With HSE06 ΔSCF on r2SCAN+rVV10 geometries, we obtain for a surface O atom (bonded to Si, and to Hf of the adsorbate; 0.3 Å below the adsorbate-free surface's top heavy atom) beside the adsorbed product of the step O-Hf(C5H5)(NMe2)2* + MeOH → O-Hf(C5H5)(NMe2)(OMe)* + HNMe2 (earlier: HfCp(NMe2)3 binds at O-H and loses NMe2 as HNMe2) on α-cristobalite SiO₂(101) surface with 4.9 single silanol groups per nm² (θ = 0.61 nm⁻²) (remark: its lab check passed, but had no case like this; the product may have lower forms) an O 1s core-electron binding energy (CEBE) from the adsorbate-free substrate's vacuum level on a scale anchored to one measured line of 536.52 eV and an O 1s BE shift from the substrate signal of -1.43 eV.
Calculations on an O atom (bonded to C and Hf; accepting an H bond from O; one of 4 alike) of intact adsorbed Hf(OEt)4 on (0001)-oriented α-Al₂O₃ with its surface hydroxylated to 15.3 bridging OH per nm² (θ = 0.73 nm⁻²) with PBEsol ΔSCF on r2SCAN+rVV10 geometries (remark: its lab check passed, but had no case like this) yield an O 1s core-electron binding energy (CEBE) from the adsorbate-free substrate's vacuum level on a scale anchored to one measured line of 535.93 eV and an O 1s BE shift from the substrate signal of 1.59 eV.